DFT results

Task: estimate the r2SCAN meta-GGA result for the recoil ejection of Br from the surface of initially bare Si(100), with buckled dimers (p(2×2)), then modified (added HBr: 5.1 per nm²) (kick along the outward normal to the Br atom, which has 1 Br-Si bond to the surface and is outermost, 1.18 nm² cell at 0 K) (remark: Bader's method divides the host's own bonds unreliably).
Answer: average net atomic charge (Bader) per Si atom bonded to it before the recoil is applied 1.24 e